Calculated properties

[HISS + one-dimensional multiphonon theory with HSE06 coupling] hexagonal gallium(III) nitride, germanium-on-gallium substitution next to a fluorine-on-nitrogen substitution (Ge_Ga–F_N), net spin 1 μB at charge +2 and 0 μB at charge +1 (remark: one charge is never the lowest (negative U); the pair isn't bound at some charges; from an extrapolated curve; such values missed their lab check badly, and real capture can be far faster): electron capture cross section by direct multiphonon emission at 300 K for the defect in charge state +2 = 9.4e-16 cm²
[HISS + one-dimensional multiphonon theory with HSE06 coupling] rutile GeO2 (P42/mnm), Zn on Ge's site, net spin 3 μB at charge +1 and 2 μB at charge 0 (remark: other routes probably dominate; such values missed their lab check badly, and real capture can be far faster): hole-capture cross section of the 0 charge state at 300 K, direct multiphonon process = 7.2e-22 cm²
[DD-r2SCAN + one-dimensional multiphonon theory with HSE06 coupling] 4H-silicon carbide, phosphorus-on-silicon substitution next to a carbon-on-silicon antisite (P_Si–C_Si), on the quasi-cubic site of Si and the quasi-cubic site of Si, net spin 0 μB at charge +1 and 1 μB at charge 0 (remark: one charge is never the lowest (negative U); from an extrapolated curve; other routes probably dominate; such values missed their lab check badly, and real capture can be far faster): electron capture cross section by direct multiphonon emission at 300 K for the defect in charge state +1 = 1.9e-16 cm²
[HSE06 + one-dimensional multiphonon theory] α-Al2O3 (R-3c), Sn on Al's site, net spin 0 μB at charge +1 and 1 μB at charge 0 (remark: one charge is never the lowest (negative U); from an extrapolated curve; near or past the s-wave limit, so it only shows fast capture; such values missed their lab check badly, and real capture can be far faster): electron capture cross section by direct multiphonon emission at 300 K for the defect in charge state +1 = 1e-12 cm², electron capture cross section by direct multiphonon emission at 150 K for the defect in charge state +1 = 1.9e-12 cm², electron capture cross section by direct multiphonon emission at 450 K for the defect in charge state +1 = 7.1e-13 cm², electron capture coefficient C_n at 300 K by direct multiphonon capture, initial charge state +1 = 1.9e-05 cm³/s, local Arrhenius activation energy of the electron-capture cross-section σ_n at about 300 K, trap charge +1 before capture = -0.02 eV
[DD-r2SCAN + one-dimensional multiphonon theory with HSE06 coupling] cubic gallium(III) arsenide, iridium-on-gallium substitution (Ir_Ga), net spin 1 μB at charge +1 and 2 μB at charge 0 (remark: the spin is unsure; from an extrapolated curve; other routes probably dominate; such values missed their lab check badly, and real capture can be far faster): hole-capture cross section of the 0 charge state at 300 K, direct multiphonon process = 1e-18 cm²